{"compound": "SiH2CH3 on Co/Si-terminated CoSi(100) + 3.2 Me-amd/nm² precoverage", "system": "1.56 nm² cell, Me-amd: N,N'-dimethylacetamidinate", "method": "RPBE//rev-vdW-DF2", "remark": "the same calculation in rev-vdW-DF2 missed its lab check on clean surfaces; the layer has a lower arrangement that the search missed", "ΔE_f (vs. CH4(g), SiH4(g), H2(g)) [eV]": 1.24}
{"compound": "monoclinic HfO2", "space_group": "P21/c", "system": "C on O's site next to Ta on Hf's site, charge 0, spin 1/2, on the O site with 4 Hf at a mean 2.20 Å, about C1 symmetry, nucleus: C with 1 Ta at 2.03 Å and 3 Hf at 2.25 to 2.34 Å, part of the defect and with the most spin", "method": "PBEsol on HSE06 geometries", "remark": "this charge is never the stable one", "¹³C isotropic hyperfine parameter a_iso [MHz]": 31.3, "dipolar part of the ¹³C hyperfine interaction, (A∥ − A_iso)/2 [MHz]": 52.1, "net unpaired spin inside the atomic Voronoi polyhedron [electrons]": 0.628}